First-principles data

Gd2W3O12 [C2/c], at 600 K; DFT (r2SCAN); median phonon mean free path for heat conduction 7.8 nm; median heat-carrier speed 2.0 km/s; median τ of heat-carrying phonons 3.5 ps
Cr2BaS4 [No. 59], evaluated at temperature T = 300 K; DFT (r2SCAN); median phonon mean free path for heat conduction 25 nm; median heat-carrier speed 2.8 km/s; median τ of heat-carrying phonons 9.7 ps
PtAgTeO6 [No. 15], evaluated at temperature T = 300 K; DFT (r2SCAN); median phonon mean free path for heat conduction 42 nm; median heat-carrier speed 2.4 km/s; median τ of heat-carrying phonons 16 ps
hexagonal diamond Si [No. 194], evaluated at temperature T = 300 K; DFT (r2SCAN); median phonon mean free path for heat conduction 310 nm; median heat-carrier speed 4.8 km/s; median τ of heat-carrying phonons 66 ps
ordered Ga0.75Al0.25N [No. 8], evaluated at temperature T = 600 K; DFT (r2SCAN); median phonon mean free path for heat conduction 210 nm; median heat-carrier speed 4.2 km/s; median τ of heat-carrying phonons 45 ps
IrCoBiO6 [No. 102], evaluated at temperature T = 600 K; r2SCAN+U; median phonon mean free path for heat conduction 27 nm; median heat-carrier speed 2.8 km/s; median τ of heat-carrying phonons 8.7 ps
MAX-phase GaNb2C, evaluated at temperature T = 300 K; DFT (r2SCAN); median phonon mean free path for heat conduction 38 nm; median heat-carrier speed 3.2 km/s; median τ of heat-carrying phonons 13 ps
CuBa2F6 [No. 64], evaluated at temperature T = 300 K; DFT (r2SCAN); median phonon mean free path for heat conduction 3.2 nm; median heat-carrier speed 1.8 km/s; median τ of heat-carrying phonons 1.9 ps